First-principles data

orthorhombic As1 Cd1 P1 Sn1 (001) (I2₁2₁2₁) was studied in DFT (r2SCAN) (remark: may be polar), where its surface energy per unit area equals 0.98 J m⁻².

tetragonal Ca1 Ge2 Ni2 (001) (I4/mmm) (non-spin-polarized) was studied in DFT (PBEsol), where its surface energy per unit area equals 1.22 J m⁻².

Within DFT (r2SCAN), cubic Ni6 Sb1 Zn1 (100) (Fm-3m) is found to have a surface energy per unit area of 1.95 J m⁻².

Within DFT (r2SCAN), cubic In2 N1 Sc6 (110) (Fm-3m) is found to have a surface energy per unit area of 1.46 J m⁻².

The (01-12) surface of Au3In2 (P-3m1) was studied in r2SCAN+rVV10, where its surface energy per unit area equals 1.00 J m⁻².

hexagonal Cu3 Si2 Sr1 (10-11) (P6/mmm) was studied in DFT (r2SCAN), where its surface energy per unit area equals 0.84 J m⁻².

Within DFT (r2SCAN), rhombohedral Mg3 Mn1 Ni8 (01-15) (R3m) is found to have a surface energy per unit area of 1.92 J m⁻².

Within DFT (r2SCAN), hexagonal In1 N2 Y3 (10-12) (P6₃/mmc) is found to have a surface energy per unit area of 1.24 J m⁻².

Within DFT (r2SCAN), the (100) surface of Cu2ZnSnTe2Se2 (C2) is found to have a surface energy per unit area of 0.31 J m⁻².

Within r2SCAN+rVV10, the (001) surface of Sr2Ca3Bi4 (P21/c) (remark: perhaps lowered by a distortion) is found to have a surface energy per unit area of 0.71 J m⁻².

tetragonal B3 Fe5 (211) (I4/mcm) was studied in DFT (r2SCAN), where its surface energy per unit area equals 2.87 J m⁻².

Within DFT (r2SCAN), triclinic Fe3 Mg3 O16 P4 (011) (P1) is found to have a surface energy per unit area of 0.61 J m⁻².